Simulation summary

* Be-alloyed rock-salt MgO containing 3 Be in place of Mg per 16 formula units, single quasirandom supercell with P1 symmetry at zero stress, pseudocubic axes a, b, c from shortest to longest: DFT-LDA (remark: the same calculation in r2SCAN+rVV10 missed its lab check) fractional soft-mode contribution to ε_ion along a 0.10, relative contribution of the soft mode to the lattice dielectric constant along b 0.21, soft-mode share of the c-axis lattice permittivity 0.11
* perovskite-structured BaTiO3, film orientation: (111), biaxial strain: -2%, SG: R3m, axes: pseudocubic, a ≤ b ≤ c: DFT (PBEsol) (remark: the same calculation in r2SCAN+rVV10 missed its lab check; the cell is polar, so this may be a frozen ferroelectric's response; r2SCAN+rVV10 missed a lab check of how strain shifts anatase's soft mode) fractional soft-mode contribution to ε_ion along a 0.64, relative contribution of the soft mode to the lattice dielectric constant along b 0.64